rhombohedral NiTi₄P₆O₂₄ (#148); r²SCAN+U; magnetic moment at the Ni site: 1.76 μB
monoclinic TcNa₂I₈ (#12); r²SCAN+rVV10; m_dh*: 1.3 mₑ; effective valence band density of states (300 K): 3.7e+19 per cm³; splitting between the top valence band and the next same-spin band: 0.37 eV
triclinic C₁₃H₁₉F₂NO₅ (#2); HSE; calculated minimum direct energy gap: 4.27 eV; calculated fundamental gap including spin–orbit effects: 4.24 eV
orthorhombic GaRhRuY₂ (#44); r²SCAN; yttrium electric field gradient (V_zz): -6.52 ×10²¹ V/m²; η of the EFG at Y: 0.50; ruthenium electric field gradient (V_zz): -14.2 ×10²¹ V/m²; η of the EFG at Ru: 0.50; magnitude of e²qQ/h at the Ru site: 158 MHz; max. NQR freq. (Ru): 45.3 MHz
tetragonal Ir₂CrNb (#123); r²SCAN; max. atomic-sphere spin moment m_s: 2.86 μB
monoclinic CuMg₁₁La (#12); r²SCAN; intraband plasma frequency: 3.90 eV; Fermi velocity v_F (rms): 5.79 ×10⁵ m/s; ρ_0λ product: 20.4 ×10⁻¹⁶ Ω m²; min. plasma freq.: 3.21 eV; highest plasma frequency ω_p in any direction: 4.92 eV; ρλ along the most favorable axis: 13.7 ×10⁻¹⁶ Ω m²
Cs3RbNp2Se6 (C2/m); r²SCAN+rVV10; band center ε_5f − E_VBM of occupied Np states: -0.88 eV; 4p orbital population per Se atom (occupied states): 4.8; band center ε_4p − E_VBM of occupied Se states: -1.53 eV
monoclinic PbSrI₄ (#10); r²SCAN+rVV10; m_dh*: 2.6 mₑ; effective valence band density of states (300 K): 1.1e+20 per cm³; VB1–VB2 splitting: 0.31 eV
trigonal C₆H₁₈ClN₃O₇S (#159); r²SCAN+rVV10 shifted to the HSE06 gap; long-wavelength index of refraction: 1.63; electronic dielectric constant: 2.66; real part of the complex refractive index at 589 nm: 1.64; long-wavelength birefringence: 0.011; Δn(589 nm): 0.011; V_d: 73
monoclinic Rh₂RuCoLa₈ (#10); r²SCAN; mean atomic volume: 32.1 A^3/atom
Sr2B2O5 (Immm); r²SCAN; conduction-band effective mass: 0.58 mₑ
Pd8SnTe2 (C2/m); HSE; calculated fundamental gap including spin–orbit effects: 0.00 eV
V3CSb (Cmcm); r²SCAN; net magnetization: 0.00 μ_B/atom
Ag2CoAlF7 (P-1); r²SCAN+U shifted to the HSE06 gap; energy at which direct absorption first reaches 1 per micrometre: 4.34 eV; calculated onset–gap separation (E_onset − E_gap): 1.08 eV; energy at which direct absorption first reaches 10 per micrometre: 6.65 eV; coefficient of direct absorption for 589 nm light: 0.00 per μm; photovoltaic efficiency limit of a 0.5 μm film from direct optical transitions: 0.2 %
orthorhombic NaP₄N₇ (#31); r²SCAN; m_h* along c: 1.9 mₑ; hole effective mass along the a axis: 5.3 mₑ; hole effective mass along b: 14 mₑ
tetragonal Ac₃I₂O₁₀ (#139); r²SCAN; DOS at E_F with SOC: 0.12 per eV per atom